## Pd6Ag7Hg (C2)
WC results
density of states within about 0.4 eV of the Fermi level: 0.400 states/eV per atom

## Li2MgRuO4 (P2/m), neutral Li interstitial, 32-atom cell
GGA-PBEsol results
remark: doubtful: the moment doesn't fit the electron count, so bands are partly filled on this k-mesh
density of states within about 0.4 eV of the Fermi level: 0.330 states/eV per atom
spin polarisation near the Fermi level: -44.50 %
net spin moment of the cell: 4.889 μB
largest spin moment on one atom: 1.126 μB

## tetragonal ZrMoAl<sub>6</sub> (P4/mmm), Hf atom occupying a Zr lattice site, 1 in 4
GGA-PBEsol results
density of states within about 0.4 eV of the Fermi level: 0.408 states/eV per atom

## hexagonal Hf<sub>4</sub>GeC<sub>2</sub>S (P-6m2)
GGA-PBEsol results
density of states within about 0.4 eV of the Fermi level: 0.280 states/eV per atom

## tetragonal CaCoPdGe<sub>2</sub> (I-4m2), neutral Ge monovacancy, 25-atom cell
GGA-PBEsol results
density of states within about 0.4 eV of the Fermi level: 0.652 states/eV per atom
spin polarisation near the Fermi level: -5.58 %
net spin moment of the cell: 0.801 μB
largest spin moment on one atom: 0.467 μB

## tetragonal RuIr<sub>2</sub>NiAl<sub>4</sub> (P4mm)
TPSS results
density of states within about 0.4 eV of the Fermi level: 0.261 states/eV per atom

## orthorhombic VMoB<sub>2</sub> (Pmc2<sub>1</sub>)
GGA-PBEsol results
density of states within about 0.4 eV of the Fermi level: 0.468 states/eV per atom
shear modulus (Hill average): 211.0 GPa
Young's modulus (Hill average): 516.1 GPa
highest zone-centre vibration of the computed cell: 741.1 cm⁻¹
energy of mixing from VB and MoB in the Pnma structure: -22.74 meV/atom
Poisson's ratio (Hill average): 0.223

## Sc5Ir6Sn (C2/m), neutral Ir-on-Sc antisite (site 2 of 3), 24-atom cell
optB88-vdW results
density of states within about 0.4 eV of the Fermi level: 0.473 states/eV per atom

## CaCu4In8 (C2/m), neutral In vacancy (site 2 of 4), 26-atom cell
r²SCAN results
density of states within about 0.4 eV of the Fermi level: 0.316 states/eV per atom

## tetragonal CoNi<sub>5</sub>Ga<sub>2</sub> (I4/mmm)
SCAN+rVV10 results
density of states within about 0.4 eV of the Fermi level: 0.706 states/eV per atom
spin polarisation near the Fermi level: -60.47 %
largest spin moment on one atom: 1.726 μB

## tetragonal ScPt<sub>6</sub>Al (P4/mmm), Ag atom occupying a Pt lattice site (next to 4 Al and 8 Pt), 1 in 24
r2SCAN+SOC results
density of states within about 0.4 eV of the Fermi level: 0.522 states/eV per atom

## TiTaMo6 (P4/mmm)
GGA-PBEsol results
density of states within about 0.4 eV of the Fermi level: 0.631 states/eV per atom

## Ti4O (Pmmm), neutral O vacancy (site 1 of 3), 30-atom cell
DFT-LDA results
remark: doubtful: the average over energy may be far from the value at the Fermi level itself, and can even change the other way
density of states within about 0.4 eV of the Fermi level: 0.818 states/eV per atom

## tetragonal BaRhAl<sub>6</sub> (P4/mmm)
BLYP results
density of states within about 0.4 eV of the Fermi level: 0.383 states/eV per atom

## LaRhAsO (P4/nmm), neutral Rh vacancy, 32-atom cell
rMS-RPBEl results
density of states within about 0.4 eV of the Fermi level: 0.384 states/eV per atom

## Zr2Sn (I4/mcm)
r²SCAN results
density of states within about 0.4 eV of the Fermi level: 0.523 states/eV per atom